Computed values

Calculations on BaCaCuO3 in C2/m with r²SCAN+U yield a nearest-neighbour bond length d(Cu–O) of 1.94 Å, a nearest-neighbour bond length d(Ca–O) of 2.39 Å and a nearest-neighbour bond length d(Ba–O) of 2.55 Å.
With r2SCAN meta-GGA, we obtain for Sc2RhIr intermetallic in P4/mmm an average imaginary part of the interband relative permittivity (800–2500 nm) of 54.